Calculations on C8H24N2O4S (space group P42/nmc) with r2SCAN+rVV10 yield a basal-plane hole effective mass of 49 m0 and a c-axis hole effective mass of 25 m0.

With r²SCAN, we obtain for Li2AgRhCl6 (space group R3) a basal-plane hole effective mass of 6.5 m0 and a c-axis hole effective mass of 6.2 m0.

With r2SCAN+rVV10, we obtain for Ba2SeICl (space group P3m1) a basal-plane hole effective mass of 5.3 m0 and a c-axis hole effective mass of 28 m0.

With r²SCAN, we obtain for Zr2ON2 (space group C2/m) a m*h,b of 0.73 m0, an effective hole mass 15° away from the [10−1] direction of 1.7 m0 and an effective hole mass 11° away from the [101] direction of 6.2 m0.

Calculations on YTeO4F (space group C2/m) with r²SCAN yield an effective mass of holes at 6° to the c-axis of 7.9 m0, a m*h,b of 17 m0 and a mh at 6° to the (100) plane normal of 24 m0.

With r2SCAN+rVV10, we obtain for C14H10N4O6Zn (space group P-1) an effective hole mass 13° away from the [1−10] direction of 29 m0.

With r²SCAN, we obtain for MgAlO(PO4) (space group P21/c) an effective mass of holes at 24° to the c-axis of 4.3 m0, a m*h,b of 5.6 m0 and a mh at 24° to the (100) plane normal of 6.4 m0.

Calculations on BaCu2O2 (space group I41/amd) with r²SCAN yield a basal-plane hole effective mass of 4.3 m0 and a c-axis hole effective mass of 0.73 m0.

Calculations on CoP2 (space group P21/c) with r²SCAN yield a mh at 8° to the (100) plane normal of 0.29 m0, a m*h,b of 1.2 m0 and an effective mass of holes at 8° to the c-axis of 1.5 m0.

Calculations on Cs2InPu3O12 (space group R-3m) with r²SCAN yield a basal-plane hole effective mass of 5.4 m0 and a c-axis hole effective mass of 27 m0.

With r²SCAN, we obtain for Rb3Ho2ErO6 (space group C2/m) a mh* (∥ a) of 1.9 m0, a m*h,b of 1.9 m0 and a hole effective mass perpendicular to the ab plane of 3.5 m0.

With r²SCAN, we obtain for Cu2NiGeS4 (space group C2) a hole effective mass mh* at 8° from the (001) normal of 0.88 m0, a m*h,b of 1.7 m0 and a mh* (8° from a) of 5.2 m0.

With r²SCAN, we obtain for Li2Ta4O11 (space group R-3c) a basal-plane hole effective mass of 2.4 m0 and a c-axis hole effective mass of 5.4 m0.

Calculations on ErAl3C3 (space group P63/mmc) with r²SCAN yield a basal-plane hole effective mass of 1.1 m0 and a c-axis hole effective mass of 0.16 m0.

Calculations on TlAgSO4 (space group P63) with r²SCAN yield a basal-plane hole effective mass of 2.6 m0.

Calculations on Y2MgCoO6 (space group P21/c) with r2SCAN+U yield a mh at 23° to the (100) plane normal of 5.3 m0, a m*h,b of 7.5 m0 and an effective hole mass 3° away from the [10−1] direction of 11 m0.